Computed values

The reaction O-[C4H12NSi]* + Hf(NEtMe)4 → O-Hf(NEtMe)3* + [C4H12NSi]NEtMe (Hf(NEtMe)4 = tetrakis(ethylmethylamido)hafnium) at a full inhibitor layer of bis(dimethylamino)dimethylsilane (bound by SiMe2(NMe2)2 + H* → SiC4H12N* + C2H7N; 1.7 per nm²), less one molecule per cell, on amorphous HfO₂ film surface with an areal OH density of 6.7/nm² (1.19 nm² cell) was studied in ωB97M-V//r2SCAN+rVV10 (remark: not checked against measurements; from a constrained structure, not a true saddle; one patch of a glass that a learned potential made), where its transition-state energy referenced to the reactants at infinite separation equals -0.36 eV.
Within rev-vdW-DF2//r2SCAN+rVV10, the reaction [C4H9S]* + Hf(NEtMe)4 → NEtMe* + [C4H9S]Hf(NEtMe)3* (Hf(NEtMe)4 = tetrakis(ethylmethylamido)hafnium) at a full inhibitor layer of butanethiol (bound by BuSH → C4H9S* + ½ H2; 6.1 per nm²), less one molecule per cell, on pristine Cu(111) (1.48 nm² cell) (remark: not checked against measurements; a higher saddle may lie on the way; a surface atom is drawn up, over an unknown barrier; an inhibitor lifts off the surface, over an unknown barrier; an unconfirmed saddle) is found to have a transition-state energy referenced to the reactants at infinite separation of 1.60 eV and a barrier height measured from the adsorbed state of 2.18 eV.
The reaction [C4H9S]* + Hf(NEtMe)4 → NEtMe* + [C4H9S]Hf(NEtMe)3 (Hf(NEtMe)4 = tetrakis(ethylmethylamido)hafnium) at a full inhibitor layer of butanethiol (bound by BuSH → C4H9S* + ½ H2; 5.7 per nm²) on pristine Ru(0001) (1.57 nm² cell) was studied in r2SCAN+rVV10 (remark: not checked against measurements; a surface atom is drawn up, over an unknown barrier; an inhibitor lifts off the surface, over an unknown barrier; from a constrained structure, not a true saddle), where its transition-state energy referenced to the reactants at infinite separation equals 7.08 eV and its barrier height measured from the adsorbed state equals 7.76 eV.
Within optB88-vdW//r2SCAN+rVV10, the reaction MoCl5 → MoCl5* (between the inhibitors) at a full inhibitor layer of butanethiol (bound by BuSH → C4H9S* + ½ H2; 5.9 per nm²) on pristine Mo(110) (1.54 nm² cell) (remark: not checked against measurements; the inhibitors move aside, over an unknown barrier; the top may be a constrained point on the way into the layer) is found to have a transition-state energy referenced to the reactants at infinite separation of 1.51 eV.
Within rev-vdW-DF2//r2SCAN+rVV10, the reaction O-[C3H9Si]* + Zr(NMe2)4 → O-Zr(NMe2)3* + [C3H9Si]NMe2 (Zr(NMe2)4 = tetrakis(dimethylamido)zirconium) at a full inhibitor layer of (dimethylamino)trimethylsilane (bound by SiMe3(NMe2) + H* → SiC3H9* + C2H7N; 2.8 per nm²) on amorphous SiO₂ film surface with an areal OH density of 4.1/nm² (1.45 nm² cell) (remark: not checked against measurements; one patch of a glass that a learned potential made; the slab has a lower form) is found to have a transition-state energy referenced to the reactants at infinite separation of 1.68 eV, a barrier height measured from the adsorbed state of 2.28 eV, an energy change of reaction from isolated reactants to adsorbed products of 0.40 eV and a reaction energy from the separated reactants to the separated products of -0.52 eV.
Within optB88-vdW//r2SCAN+rVV10, the reaction MoOF4 → MoOF3* + F* at a full inhibitor layer of aniline (bound by aniline + OH* → C6H6N* + H2O; 4.5 per nm²) on amorphous Al2O3 with 7.2 OH per nm² (1.11 nm² cell) (remark: not checked against measurements; from a constrained structure, not a true saddle; one patch of a glass that a learned potential made; the slab has a lower form; the top may be a constrained point on the way into the layer) is found to have a transition-state energy referenced to the reactants at infinite separation of 0.63 eV and a change in transition-state energy on inhibition, inhibited minus uninhibited, most favourable site on each surface of 1.17 eV.
Within optB88-vdW//r2SCAN+rVV10, the reaction O-H* + Ru(EtCp)2 → O-Ru(EtCp)* + EtCpH (Ru(EtCp)2 = bis(ethylcyclopentadienyl)ruthenium) at a full inhibitor layer of ethanol (bound by EtOH + OH* → C2H5O* + H2O; 4.1 per nm²), less one molecule per cell, on amorphous TiO₂ film surface with an areal OH density of 4.1/nm² (1.46 nm² cell) (remark: not checked against measurements; an unconfirmed saddle; one patch of a glass that a learned potential made) is found to have a transition-state energy referenced to the reactants at infinite separation of 1.09 eV, a barrier height measured from the adsorbed state of 2.10 eV and a change in transition-state energy on inhibition, inhibited minus uninhibited, most favourable site on each surface of 1.06 eV.
The reaction N-[C3H7Cl2Si]* + HfCp(NMe2)3 → N-Hf(C5H5)(NMe2)2* + [C3H7Cl2Si]NMe2 (HfCp(NMe2)3 = (cyclopentadienyl)tris(dimethylamido)hafnium) at a full inhibitor layer of trichloro(propyl)silane (bound by Si(nPr)Cl3 + H* → SiC3H7Cl2* + HCl; 2.6 per nm²) on amorphous Si3N4 with 4.3 NH2 and 4.3 NH per nm² (1.16 nm² cell) was studied in ωB97M-V//r2SCAN+rVV10 (remark: not checked against measurements; from a constrained structure, not a true saddle; its edge-sharing tetrahedra may be unusually reactive; one patch of a glass that a learned potential made; the slab has a lower form), where its transition-state energy referenced to the reactants at infinite separation equals 6.10 eV and its barrier height measured from the adsorbed state equals 7.04 eV.
The reaction Mo(PhEt)2 → C16H19Mo* + H* (by C-H scission, on the surface's metal atoms; Mo(PhEt)2 = bis(ethylbenzene)molybdenum) at a full inhibitor layer of trimethoxy(propyl)silane (bound by Si(nPr)(OMe)3 → SiC5H13O2* + CH3O*; 1.7 per nm²), less one molecule per cell, on clean TiN(100) (1.78 nm² cell) was studied in r2SCAN+rVV10 (remark: not checked against measurements; an unconfirmed saddle; its electronic state is in doubt), where its transition-state energy referenced to the reactants at infinite separation equals 0.25 eV, its barrier height measured from the adsorbed state equals 1.23 eV and its change in transition-state energy on inhibition, inhibited minus uninhibited, most favourable site on each surface equals 0.31 eV.
Within optB88-vdW//r2SCAN+rVV10, the reaction [C2H3O2]* + MoCl5 → Cl* + [C2H3O2]MoCl4* at a full inhibitor layer of acetic acid (bound by AcOH + OH* → C2H3O2* + H2O; 5.6 per nm²) on Cu2O(100) with 5.6 bridging OH per nm² (a model of copper's native oxide) (1.43 nm² cell) (remark: not checked against measurements; its electronic state is in doubt; the top may be a constrained point on the way into the layer) is found to have a transition-state energy referenced to the reactants at infinite separation of -0.37 eV.
The reaction Si-N + H2O → Si-OH + H-N of one molecule with one Si-N bond in hydrogenated amorphous SiCN with 39 atomic percent hydrogen (simulated as Si₃₆N₂₂C₂₈H₅₄) (at one 1.79 Å bond picked for a low product, with the attacked Si bonded to 4 N, and the leaving N to 3 Si at angles of 112° and 127° to the bond) was studied in r2SCAN on r2SCAN+rVV10 geometries (remark: barely checked against measurements; the glass is a bond-switching model; probably about 0.2 eV too low, to judge by coupled cluster on molecules), where its transition state energy ETS (referenced to the free gas and pristine glass) equals 2.40 eV and its activation energy relative to the molecule's lowest-energy state next to the bond equals 1.09 eV.
The reaction Si-H* + MoO2Cl2 → Si-(MoO2Cl2·H)* on H-capped silicon (100)-(2×1) surface, one H on each atom of the dimers (1.18 nm² cell) was studied in r2SCAN+rVV10 (remark: this method missed its lab check on barriers), where its transition-state energy referenced to the reactants at infinite separation equals 0.25 eV.
Within optB88-vdW//r2SCAN+rVV10, the reaction HfCp(NMe2)3 → C11H22HfN3* + H* (by C-H scission; HfCp(NMe2)3 = (cyclopentadienyl)tris(dimethylamido)hafnium) at a full inhibitor layer of trimethylamine (bound by NMe3 → C3H8N* + ½ H2; 3.4 per nm²) on bare W(110) (1.48 nm² cell) (remark: not checked against measurements; the inhibitors move aside, over an unknown barrier) is found to have a transition-state energy referenced to the reactants at infinite separation of 0.84 eV, a barrier height measured from the adsorbed state of 1.71 eV and a change in transition-state energy on inhibition, inhibited minus uninhibited, most favourable site on each surface of 3.36 eV.
Within RPBE//r2SCAN+rVV10, the reaction Mo(cht)(CO)3 → C10H7MoO3* + H* (by C-H scission; Mo(cht)(CO)3 = tricarbonyl(cycloheptatriene)molybdenum) on pristine Pt(111) (1.07 nm² cell) (remark: r2SCAN+rVV10 missed its lab check on barriers; crowded by its periodic images; its electronic state is in doubt) is found to have a transition-state energy referenced to the reactants at infinite separation of 0.60 eV.
Within optB88-vdW//r2SCAN+rVV10, the reaction O-H* + Hf(NMe2)4 → O-Hf(NMe2)3* + HNMe2 (Hf(NMe2)4 = tetrakis(dimethylamido)hafnium) at a full inhibitor layer of butanal (bound by butanal + H* → C4H9O*; 3.0 per nm²), less one molecule per cell, on m-ZrO₂(1̄11) hydroxylated with 4.5 bridging OH nm⁻² (1.33 nm² cell) (remark: not checked against measurements; an unconfirmed saddle) is found to have a transition-state energy referenced to the reactants at infinite separation of -1.49 eV, a barrier height measured from the adsorbed state of 0.51 eV and a change in transition-state energy on inhibition, inhibited minus uninhibited, most favourable site on each surface of 0.73 eV.
The reaction Ru(tmm)(CO)3 → Ru(tmm)(CO)2* + CO* (Ru(tmm)(CO)3 = tricarbonyl(trimethylenemethane)ruthenium) at a full inhibitor layer of acetic acid (bound by AcOH → C2H3O2* + ½ H2; 6.8 per nm²), less one molecule per cell, on pristine Co(0001) (1.47 nm² cell) was studied in optB88-vdW//r2SCAN+rVV10 (remark: not checked against measurements; from a constrained structure, not a true saddle; the inhibitors move aside, over an unknown barrier; the top may be a constrained point on the way into the layer), where its transition-state energy referenced to the reactants at infinite separation equals 1.76 eV and its change in transition-state energy on inhibition, inhibited minus uninhibited, most favourable site on each surface equals 3.98 eV.